DFT results

Al3Ga4AgLa2 in #115 | r²SCAN | spectral width of the hyperbolic regime: 0.00 eV | average imaginary part of the interband relative permittivity (800–2500 nm): 43
VRb2Cl4 in #139 | r²SCAN+U+rVV10 | magnetic moment: 0.0 μB/atom
Fe2Al3 in I4/mmm | r²SCAN | avg. Bader charge (Fe): -2.29 e | avg. Bader charge (Al): 1.53 e
PtPd3Ca2 in #166 | r²SCAN | Ca-3d N(E_F) per eV per Ca atom: 0.18 | Pd-4d N(E_F) per eV per Pd atom: 0.50 | Pt-5d N(E_F) per eV per Pt atom: 0.60
AgLuO2 in #194 | r²SCAN | 2p orbital population per O atom (occupied states): 5.0 | oxygen 2p band centre (filled states only, valence band top at zero): -2.76 eV
Zr3CSb in #63 | r²SCAN | avg. Bader charge (Zr): 1.33 e | avg. Bader charge (C): -2.24 e | avg. Bader charge (Sb): -1.75 e
Ag2TlRbCl6 in #146 | r²SCAN+rVV10 | electron effective mass in the ab plane: 0.60 m_e | electron effective mass along c: 1.1 m_e
Pd4TiZr2P4 in #6 | r²SCAN | absorption cross section per unit volume of a small sphere in water from 400 to 700 nm: 13 μm²/μm³ | absorption cross section per unit volume of a small sphere in water from 700 to 1350 nm: 3.7 μm²/μm³